r²SCAN+U run on Tl3Mo2Cl9 in R3m finished: mean atomic volume = 27.6 A^3/atom
r²SCAN+U run on Fe4O5 in Cmcm finished: heat of formation = -1.54 eV/atom
r2SCAN run on TiIrP in F-43m finished: calculated density = 9.38 g/cm^3, formation energy ΔE_cp relative to the most competing phases = 67 meV atom⁻¹, atomization energy per atom = 6.12 eV/atom
r2SCAN run on CsTaO3 in R3m finished: calculated density = 8.14 g/cm^3, formation energy ΔE_cp relative to the most competing phases = 204 meV atom⁻¹, atomization energy per atom = 6.08 eV/atom
r²SCAN+rVV10 run on Ba2SeF2 in P-3m1 finished: heat of formation = -3.46 eV/atom
r2SCAN run on perovskite-type ScRh3B finished: maximum local magnetic moment = 0.10 Bohr magnetons, magnetisation μ_0M = 0.05 T, absolute spin polarisation at the Fermi level = 6 %
r²SCAN+rVV10 run on half-Heusler TaFeSb in F-43m finished: shear modulus G = 101 GPa, E = 259 GPa
HSE06 under pressure (with r²SCAN+rVV10's cells and pressures) run on Tl6SnI10 in R3 finished: dE_g/d ln V of the lowest direct gap (HSE06) = 1.77 eV